DFT results

Task: estimate the DD-PBE0 on HSE06 geometries result for Ga on As's site next to Zn on Ga's site in zinc-blende GaAs [F-43m] (charge 0, spin 1/2, about Cs symmetry, nucleus: As with 4 Ga at 2.45 to 2.46 Å, 8.03 Å from the atom with the most spin, mean of 2 alike) (remark: probably depends on the cell's size; the isotropic part lacks core polarization).
Answer: Fermi contact hyperfine constant of ⁷⁵As 5.66 MHz and ⁷⁵As dipolar hyperfine coupling A_dip (A∥ = A_iso + 2A_dip) 8.89 MHz